Simulation summary

Crystal  Space group  Case  Theory  Near-Fermi-level density of states (DOS, window half-width ≈ 0.2 eV) [states/eV per atom]  Spin polarization ratio near the Fermi energy [%]  max. atomic spin moment ms [Bohr magnetons]  E_strained − E_unstrained [meV/atom]  Mean in-plane normal stress in the tension-positive convention [GPa]
FeBC  No. 186  (11-20) biaxial strain, ε∥ = +1%, ε⊥ = 0  GGA-PBE  0.398  -27.66  2.582  2.054  4.527